{"compound": "tetragonal V5SiC2", "space_group": "I4/mcm", "system": "(101) slab, outermost layer half a plane of V, subsurface V and C", "method": "r2SCAN meta-GGA", "half the trace of the surface stress tensor (tensile positive) [N/m]": 2.0}
{"compound": "hexagonal lanthanum vanadium germanide LaVGe3", "space_group": "P63/mmc", "system": "(0001) slab, outermost layer half a plane of V, subsurface LaGe3", "method": "r2SCAN meta-GGA", "half the trace of the surface stress tensor (tensile positive) [N/m]": 0.0}
{"compound": "tetragonal barium cobalt gold nitride Ba2CoAuN", "space_group": "P4/mmm", "system": "(001) slab, outermost layer half a plane of CoAu, subsurface Ba2N", "method": "r2SCAN meta-GGA", "half the trace of the surface stress tensor (tensile positive) [N/m]": 1.0}
{"compound": "hcp Zr", "system": "(0001) slab, outermost layer Zr, subsurface Zr", "method": "r2SCAN meta-GGA", "half the trace of the surface stress tensor (tensile positive) [N/m]": 1.1}